Ta7Fe6 (space group R-3m, No. 166) was studied in DFT (r2SCAN), where its mean on-site force constant Φii of Ta equals 197 N/m and its mean on-site force constant Φii of Fe equals 184 N/m.
HgZnS2 (space group Pmc21) was studied in DFT (r2SCAN), where its root-mean-square displacement of sulfur atoms along a at 298 K equals 0.113 Å, its r.m.s. amplitude of vibration of sulfur parallel to the b axis at 298 K equals 0.121 Å and its S c-axis RMS displacement at 298 K equals 0.117 Å.